DFT results

Task: estimate the r²SCAN result for orthorhombic ordered CrSn0.5Ge0.5 [Pmma].
Answer: volume 20 Å³/atom

Task: estimate the r2SCAN, harmonic result for hexagonal ScIr2 [P6_3/mmc].
Answer: lowest optical phonon at Γ (negative if imaginary) by r2SCAN -25 cm⁻¹, highest phonon at Γ without the LO shift by r2SCAN 256 cm⁻¹, lowest phonon among the waves that double the cell (negative if imaginary) by r2SCAN -23 cm⁻¹, most imaginary phonon (negative, or 0 if there is none) by r2SCAN -25 cm⁻¹ and top of the phonon spectrum by r2SCAN 256 cm⁻¹

Task: estimate the r²SCAN result for cubic FeNi7 [Fm-3m].
Answer: density 9.07 g/cm³, energy above competing phases 17 meV/atom, cohesive energy 4.71 eV/atom and states at Fermi level 0.85 per eV per atom

Q: What does r2SCAN+rVV10 give for monoclinic NiAlSb [P2_1/m]?
A: The net moment is 0.0 μB/atom.

Q: What does r2SCAN+rVV10 give for monoclinic MgAuInS2 [P2_1/m]?
A: The density is 6.47 g/cm³, the energy above competing phases is 54 meV/atom, the cohesive energy is 3.82 eV/atom and the states at Fermi level is 0.08 per eV per atom.

Task: estimate the r2SCAN+rVV10 result for monoclinic Mn3ZrS5 [P2/c].
Answer: volume 19 Å³/atom

Task: estimate the r²SCAN result for tetragonal Co4RhGa8 [P4/mmm].
Answer: shear modulus 70 GPa and Young's modulus 178 GPa

Task: estimate the r²SCAN result for monoclinic TiVCoRuAs2 [P2_1/m].
Answer: volume 14 Å³/atom

Task: estimate the HSE06 result for orthorhombic Y2Zr2O7 [Amm2].
Answer: theoretical band gap 4.6 eV

Task: estimate the r2SCAN+rVV10 result for a (11-20) slab of rhombohedral Ca3Pm3TlSnN2 [R-3m].
Answer: work function 2.3 eV

In the lab, TiSi (orthorhombic, Pnma) shows a formation enthalpy of -39.2 kcal/mol.
Task: estimate the r²SCAN result for orthorhombic TiSi [Pnma] (no spin).
Answer: energy of formation -0.6 eV/atom

Task: estimate the r2SCAN+U result for Na4Fe3OsO12 [P-1].
Answer: bulk modulus 119 GPa

Q: What does r²SCAN give for Li3MoO4(OH) [P-1]?
A: The net moment is 0.0 μB/atom.

Task: estimate the r²SCAN result for orthorhombic FeGaB [Cmcm].
Answer: volume 11 Å³/atom

Task: estimate the r²SCAN result for Zr3MoN5 [P21/m].
Answer: volume 13 Å³/atom

Task: estimate the r²SCAN result for a (101) slab of monoclinic Zr3NbMo4N8 [Pm].
Answer: surface energy 2.0 J/m2